First-principles data

crystal & system & theory & remark & thermodynamic transition level ε(+1/-1) relative to the 4H-SiC valence band maximum [eV] \\
\hline
regular C-C bond with added F near the interface of SiO2 on the polar faces of 4H-SiC (model 4) & depth 1.1 Å in the 4H-SiC, SiO$_2$ on Si-face (0001), interface 1 & HISS & one site in one model; the passivant doesn't stay bonded at the defect; the defect moves or rebonds away from this site; the same calculation in HSE06 missed its lab check & 1.42 \\